Simulation summary

Cm3Os2O10 [P-1] / r²SCAN / E_f -2.38 eV/atom
VNi12Sn3 [P4/mmm] / r²SCAN / E_f -0.15 eV/atom
Cs6OTe2 [Fm-3m] / r2SCAN+rVV10 / E_f -1.30 eV/atom
ScZr3Ni2 [Pmc21] / r²SCAN / E_f -0.26 eV/atom